DFT results

With rev-vdW-DF2+U, we obtain for BiRuO3 (space group R3c) an electronic density of states near the Fermi level (within about 0.4 eV) of 0.699 states/eV per atom.
Calculations on a neutral Y vacancy (site 3 of 3) in Y3Sc2InP6 (space group P3m1) (48-atom cell) with r²SCAN+D3(BJ)-ATM yield an electronic density of states near the Fermi level (within about 0.4 eV) of 0.260 states/eV per atom.